When half-Heusler LuNiSb is calculated with MACE-MPA-0 (machine-learned potential), the ΔH$_{f}$ is -0.90 eV per atom. When the (11-20) surface of AlB2-type TiB2 (space group P6/mmm) (6.0 Å film) is calculated with PBEsol, the avg. NN distance r$_{NN}$ is 1.913 angstrom, the film thickness measured between the outermost atomic centers is 4.548 angstrom and the smallest interatomic separation is 1.699 angstrom. We ran r²SCAN on the (001) surface of Cu2MnSn (space group Cmcm) (8.6 Å film) (remark: doubtful) and found that its spin polarization near the Fermi level is -22.15 %. When a Zn substitutional on Cu (site 2 of 2) in famatinite Cu$_{3}$SbS$_{4}$ (space group I$\bar{4}$2m) (16.7% Zn) is calculated with r²SCAN, the unit-cell edge length a is 5.436 angstrom, the c is 10.77 angstrom and the ΔV/V (per-atom volumes) is 2.732 %. We ran PET-OMAD-S (machine-learned potential) on In4AlP2As3 (space group C2) and found that its Hill-averaged shear modulus G$_{H}$ is 28.58 GPa, its Young's modulus (Voigt–Reuss–Hill average) is 74.08 GPa, its Poisson's ratio (Hill) is 0.296, its empirical-model Hv is 4.315 GPa, its aggregate compressional wave velocity V$_{P}$ is 4.460 km s⁻¹ and its aggregate shear-wave velocity V$_{S}$ is 2.400 km s⁻¹. We ran PBE on ordered NaAl$_{0.5}$Ga$_{0.5}$Si$_{2}$O$_{6}$ (space group C2) (remark: doubtful) and found that its hole effective mass (harmonic mean over directions) is 4.883 m₀. Experimentally, TiO2 (rutile, P42/mnm) has a mean surface energy of 2.2 J/m² (anhydrous surface). We ran PBE on the (001) rutile titanium(IV) oxide surface (space group P4$_{2}$/mnm) (8.9 Å film) and found that its surface energy is 0.98 J m-2. When a Br substitutional on S (next to 3 Cd and 1 Hg) in ordered Cd$_{0.5}$Hg$_{0.5}$S (space group P3m1) (25% Br) is calculated with LDA, the calculated HOMO-LUMO energy gap ΔE$_{HL}$ is 0.000 eV. We ran PBEsol on TiPdGe (space group P$\bar{6}$2m) (remark: doubtful) and found that its density of states within about 0.2 eV of the Fermi energy is 0.506 states/eV per atom. We ran LDA on a (100) film of TiGa3 (about 8 Å thick) and found that its density of states within about 0.2 eV of the Fermi energy is 0.743 states/eV per atom. When a 2D sheet of manganese selenophosphate (MnPSe$_{3}$) (space group C2/m) (2 layers) is calculated with r²SCAN+rVV10 (remark: not the ground state), the largest on-site spin moment is 4.440 Bohr magnetons. We ran r²SCAN on Hf$_{5}$ZrNi$_{3}$Pt$_{3}$Ge$_{6}$ (space group Pmm2) and found that its volume per atom is 17.9 Å^3/atom. We ran PBEsol on the (101) surface of L10 AuAg (space group P4/mmm) (14.4 Å film) (remark: doubtful: it includes the strain energy of another functional's geometry) and found that its surface energy is 1.04 J m-2. We ran PBEsol on Y$_{2}$Sc$_{2}$AlN$_{5}$ (space group R3m) and found that its unit-cell edge length a is 3.230 angstrom and its c is 39.27 angstrom. In experiments on bulk ZrSe3 (ZrSe3 type, P21/m), the optical gap is 1.25 eV. When a sheet of ZrSe3 (space group P21/m) (2 layers) is calculated with rev-vdW-DF2 (remark: doubtful: the gap is so narrow that the bands may be crossed or inverted), the calculated band gap is 0.12 eV. When a Pb substitutional on Sb (site 3 of 5) in BiSb$_{5}$Te$_{6}$ (space group P3m1) (1 in 15) is calculated with PBE+D3 (remark: doubtful: it includes the strain energy of another functional's geometry), the substitutional energy is -0.34 eV. We ran PBE on the (0001) HfSn$_{2}$ surface (space group P6$_{2}$22) (5.1 Å film) and found that its avg. NN distance r$_{NN}$ is 2.908 angstrom, its film thickness measured between the outermost atomic centers is 2.829 angstrom and its smallest interatomic separation is 2.908 angstrom. When Sr (Fm-3m) is measured, the work function is 2.62 eV. When the (001) face-centered cubic strontium surface (15.0 Å film) is calculated with HSE06, the E$_{vac}$ − E$_{F}$ is 2.60 eV. When the (111) surface of Al3Ni (space group Pm-3m) (13.3 Å film) is calculated with MACE-MPA-0 (machine-learned potential), the surface energy is 0.66 J m-2. In the lab, ScAlO3 (perovskite, Pnma) shows a density of 4.28 g/cm³. We ran PBE on scandium orthoaluminate (ScAlO$_{3}$) (space group R3c) and found that its unit-cell edge length a is 5.106 angstrom, its c is 13.34 angstrom, its crystal density is 3.969 g/cm^3, its avg. NN distance r$_{NN}$ is 1.927 angstrom and its mean separation ⟨d⟩ between scandium and its 6 closest neighbors is 2.137 angstrom. We ran PBE on the (110) Li$_{2}$MgTl surface (space group Fm$\bar{3}$m) (7.1 Å film) and found that its calculated band gap is 0.00 eV. As measured, SiO2 (amorphous) has a mean surface energy of 0.27 J/m² (surface enthalpy). When the (110) face of stishovite (silicon(IV) oxide) (8.9 Å film) is calculated with rVV10 (remark: doubtful: it includes the strain energy of another functional's geometry), the surface energy is 1.54 J m-2. We ran PBEsol on a neutral F interstitial in 4H-carborundum (32-atom cell, C-rich) and found that its E$_{f}$ is 1.95 eV. When the (110) surface of zinc-blende AlAs (space group F-43m) (8.0 Å film) is calculated with PBE, the surface energy is 0.70 J m-2.